First-principles data

We ran HSE06 on SrMgP3O2N5 [P21/c] and found that its calculated smallest direct gap is 5.62 eV.
When 3R-InSe is calculated with HSE06, the calculated smallest direct gap is 1.15 eV and the calculated band-gap energy (incl. SOC) is 1.12 eV. Experiment gives InSe (R3m) a smallest direct gap of 1.35 eV (rhombohedral) and a band gap of 1.32 eV (rhombohedral, indirect).
We ran HSE06 on ZnInAsSe [R3m] and found that its calculated smallest direct gap is 0.98 eV.
We ran HSE06 on Cs2S2O6 [P63mc] and found that its calculated smallest direct gap is 6.95 eV.
We ran HSE06 on MgBeSi2P4 [I-4] and found that its calculated smallest direct gap is 1.96 eV, its crystal density is 2.37 g/cm3 and its energy above the lowest-energy combination of other phases is 55 meV per atom.
When orthorhombic perovskite CsSrCl3 is calculated with HSE06, the calculated smallest direct gap is 6.81 eV.
When CuCdGaS3 [C2221] is calculated with HSE06, the calculated smallest direct gap is 1.93 eV and the calculated band-gap energy (incl. SOC) is 1.92 eV.
When ScGa(BO3)2 [R-3] is calculated with HSE06, the calculated smallest direct gap is 6.67 eV and the calculated band-gap energy (incl. SOC) is 6.51 eV.